Sr3Ag2Al7 [R-3m], (10-11) surface, ending in Sr over Al, Sr and Ag and, on the other side, ending in Al over Sr and Ag by r2SCAN meta-GGA => mean surface energy 0.87 J/m², mean tensile surface stress averaged over directions 0.9 N/m